WN (space group P63mc, hexagonal), (11-20) surface plane, 8.7 Å thick film by PBEsol => work function 4.20 eV [experiment: WN (phase not stated): work function = 5 eV (capacitor top electrode material)]
ordered HfS1.5Se0.5 (space group Cm, monoclinic), atomically thin sheet, 3 layers thick by r2SCAN+D3(BJ) => electron affinity 5.13 eV
ordered HgSe0.5Te0.5 (space group P3m1, trigonal) by HSE06 => calculated widest gap near the Fermi level 0.204 eV, calculated gap between filled and empty levels 0.204 eV
Sn2GeSiO8 (space group P2, monoclinic), Ge_Si^{0}, 48-atom supercell, referenced to the pure elements by r2SCAN => formation energy 3.00 eV
ordered Mg0.8Zn0.2O (space group R-3m, rhombohedral), F_O (site 3 of 3), 1/20 substitution by r2SCAN0 => calculated widest gap near the Fermi level 4.377 eV, calculated gap between filled and empty levels 0.000 eV
HfSnSe4 (space group P-3m1), I substituting for Se (next to 3 Hf), 1 in 16 by HSE06 (remark: doubtful) => net spin moment of the cell 0.499 μB, largest spin moment on one atom 0.054 μB
In2AlSb3 (space group I-4m2, tetragonal), Sb_In^{0}, 30-atom supercell, referenced to the pure elements by PET-OMAD-S (machine-learned potential) => formation energy 1.01 eV
CoNiSi4 (space group R-3m, rhombohedral), Mn_Co, 1/4 substitution by WC => density of states within about 0.4 eV of the Fermi level 0.294 states/eV per atom
LiPt3CdZn3 (space group P-4m2, tetragonal), Au_Li, 1/4 substitution by PBEsol => lattice constant a 3.814 Å, lattice constant c 8.104 Å, mean distance from the doped site to its 12 nearest neighbours 2.756 Å, change in volume per atom 1.375 %
wurtzite BeSe (space group P63mc), (11-20) surface, 3.7 Å film by PET-MAD-S 1.6+D3(BJ) (machine-learned potential) => surface energy 0.56 J/m²
famatinite Cu3SbS4 (space group I-42m), W substituting for Sb, 1 in 4 by PBEsol => density of states within about 0.4 eV of the Fermi level 0.265 states/eV per atom
Ga2Al2GeO8 (space group C2/m), (001) surface, 7.6 Å film by PBE => electron affinity 5.36 eV